First-principles data

AgCu$_{3}$, slab cut parallel to the (110) plane, approx. thickness: 8 Å, orientation: {100} (parent cubic basis), substitution: Rh for outermost Ag
functional: HSE06
DOS near E$_{F}$ (about ±0.2 eV): 0.272 states/eV per atom

V$_{2}$Sn (space group No. 139), (110) facet, film 9.1 angstroms in thickness
functional: r2SCAN
DOS near E$_{F}$ (about ±0.2 eV): 1.190 states/eV per atom

Sc$_{4}$NiCu$_{3}$ (space group No. 123), (110) facet, film 6.7 angstroms in thickness
functional: HISS
DOS near E$_{F}$ (about ±0.2 eV): 0.648 states/eV per atom

CoPt$_{2}$ (space group No. 139), (100) facet, film 6.7 angstroms in thickness
functional: r2SCAN
DOS near E$_{F}$ (about ±0.2 eV): 0.703 states/eV per atom
near-E$_{F}$ spin polarization: -38.87 %
largest single-site spin moment (m$_{max}$): 2.310 μB

Sr$_{2}$N$_{2}$F (space group No. 15), (010) facet, film 8.4 angstroms in thickness
functional: r2SCAN
DOS near E$_{F}$ (about ±0.2 eV): 0.464 states/eV per atom

Zr$_{2}$O (space group No. 164), (11$\bar{2}$0) facet, film 8.2 angstroms in thickness
functional: MS-PBEl
DOS near E$_{F}$ (about ±0.2 eV): 0.571 states/eV per atom

Zr$_{2}$AuAg (space group No. 123), (110) facet, film 4.3 angstroms in thickness
functional: HSE06
DOS near E$_{F}$ (about ±0.2 eV): 0.820 states/eV per atom

Ta3WMo (space group C2/m), (100) surface, 13.1 Å film
functional: r2SCAN
DOS near E$_{F}$ (about ±0.2 eV): 0.925 states/eV per atom

Ni3Cu (space group P4/mmm), (110) surface, 3.5 Å film
functional: r2SCAN
DOS near E$_{F}$ (about ±0.2 eV): 1.200 states/eV per atom
near-E$_{F}$ spin polarization: -71.03 %
largest single-site spin moment (m$_{max}$): 0.860 μB

Mn$_{2}$Ni$_{4}$Zn$_{3}$ (space group No. 12)
functional: PBEsol
DOS near E$_{F}$ (about ±0.2 eV): 0.520 states/eV per atom
near-E$_{F}$ spin polarization: 7.61 %
largest single-site spin moment (m$_{max}$): 3.131 μB

TaRh3, (111) film, about 11 Å thick, with Pd for the outermost Rh
functional: vdW-DF3-opt2
DOS near E$_{F}$ (about ±0.2 eV): 0.762 states/eV per atom

Sc3Pt3CuGe2 (space group P-62m)
functional: r2SCAN
DOS near E$_{F}$ (about ±0.2 eV): 0.472 states/eV per atom

Sr3ZnIn (space group Cmcm), (010) surface, 10.8 Å film
functional: HSE06
DOS near E$_{F}$ (about ±0.2 eV): 0.640 states/eV per atom

La$_{2}$PdAgGe$_{2}$ (space group No. 187)
functional: r2SCAN+D3(BJ)+SOC
DOS near E$_{F}$ (about ±0.2 eV): 0.536 states/eV per atom

CaIrO$_{3}$ (space group No. 63), (110) facet, film 6.0 angstroms in thickness
functional: GAM
DOS near E$_{F}$ (about ±0.2 eV): 0.426 states/eV per atom
near-E$_{F}$ spin polarization: 18.37 %

SrZn2Al5 (space group Immm), (010) surface, 11.0 Å film
functional: HSE06
remark: doubtful
DOS near E$_{F}$ (about ±0.2 eV): 0.251 states/eV per atom

NbMo$_{3}$ (space group No. 225), (110) facet, film 4.5 angstroms in thickness
functional: r2SCAN+D3(BJ)-ATM
DOS near E$_{F}$ (about ±0.2 eV): 0.988 states/eV per atom

La2Cu2O5 (space group Pbam), (100) surface, 10.8 Å film
functional: vdW-DF3-opt1
DOS near E$_{F}$ (about ±0.2 eV): 0.371 states/eV per atom

Ba$_{2}$SrTaO$_{6}$ (space group No. 12), (010) facet, film 6.0 angstroms in thickness
functional: HSE06
DOS near E$_{F}$ (about ±0.2 eV): 0.681 states/eV per atom

Ti2Pd3 (space group Cmcm)
functional: vdW-DF2
DOS near E$_{F}$ (about ±0.2 eV): 0.900 states/eV per atom

LuAuIn (space group P-62m), (10-10) surface, 13.3 Å film
functional: r2SCAN
remark: doubtful
DOS near E$_{F}$ (about ±0.2 eV): 0.446 states/eV per atom

Sc$_{4}$InAl, slab cut parallel to the (11$\bar{2}$0) plane, thickness ~7 Å, Ga replacing the outermost Al atoms
functional: PBEsol
DOS near E$_{F}$ (about ±0.2 eV): 1.406 states/eV per atom

FeCoNi$_{2}$ (space group No. 164), (11$\bar{2}$0) facet, film 6.2 angstroms in thickness
functional: optB88-vdW
DOS near E$_{F}$ (about ±0.2 eV): 1.199 states/eV per atom
near-E$_{F}$ spin polarization: -72.69 %
largest single-site spin moment (m$_{max}$): 3.092 μB

ScPdAu$_{4}$, slab cut parallel to the (010) plane, approximately 9 Å thick, indexed in the ordered unit cell, with Ag on the outermost Au sites
functional: rev-vdW-DF2
DOS near E$_{F}$ (about ±0.2 eV): 0.513 states/eV per atom

Ti$_{2}$MoCu (space group No. 225), (110) facet, film 8.7 angstroms in thickness
functional: WC
DOS near E$_{F}$ (about ±0.2 eV): 1.010 states/eV per atom

Ti$_{8}$Ir$_{2}$Ga (space group No. 12), (110) facet, film 4.1 angstroms in thickness
functional: EV93
DOS near E$_{F}$ (about ±0.2 eV): 1.215 states/eV per atom

Pd$_{2}$P (space group No. 225)
functional: r2SCAN
DOS near E$_{F}$ (about ±0.2 eV): 0.633 states/eV per atom
mean carrier speed at the Fermi energy: 6.216 10⁵ m/s

SrLa$_{5}$Ag$_{6}$, slab cut parallel to the (010) plane, approximately 8 Å thick, {110} in cubic notation
functional: vdW-DF-cx
remark: doubtful
DOS near E$_{F}$ (about ±0.2 eV): 1.103 states/eV per atom

Au$_{3}$Ag$_{2}$In$_{4}$ (space group No. 156), (11$\bar{2}$0) facet, film 9.0 angstroms in thickness
functional: HSEsol
remark: doubtful
DOS near E$_{F}$ (about ±0.2 eV): 0.380 states/eV per atom

Cu$_{2}$Al, slab cut parallel to the (001) plane, thickness ~11 Å, Sn replacing the outermost Al atoms
functional: LDA (VWN)
DOS near E$_{F}$ (about ±0.2 eV): 0.334 states/eV per atom

Ag2V3S6Te (space group P-62m), (10-10) surface, 14.1 Å film
functional: LDA
DOS near E$_{F}$ (about ±0.2 eV): 0.316 states/eV per atom

Sc5PdGa4 (space group P4/mmm), (110) surface, 7.0 Å film
functional: r2SCAN
DOS near E$_{F}$ (about ±0.2 eV): 1.057 states/eV per atom